Calculated properties

Within r2SCAN+rVV10, Ca2Co2CSi in C2/m is found to have a V/N of 16.7 Å³ per atom. AuV in P4/nmm was studied in PET-OMat-S (machine-learned potential), where its V/N equals 15.7 Å³ per atom. Within PET-MAD-S 1.6 (machine-learned potential), AgAl3 in P21/m is found to have a V/N of 16.2 Å³ per atom. AgLaTe$_{2}$ in P2$_{1}$2$_{1}$2$_{1}$ was studied in DFT (r2SCAN), where its V/N equals 33.2 Å³ per atom. Al$_{3}$Co$_{4}$Si in P4/mmm was studied in DFT (r2SCAN), where its V/N equals 11.1 Å³ per atom. Within PBE0, Mg$_{2}$Sr$_{2}$SiGe in Pmc2$_{1}$ is found to have a V/N of 25.6 Å³ per atom. Within DFT (r2SCAN), Ga$_{5}$InN$_{5}$As in P3m1 is found to have a V/N of 13.6 Å³ per atom. InAl3As4 in I-42m was studied in PET-OMat-S (machine-learned potential), where its V/N equals 24.9 Å³ per atom.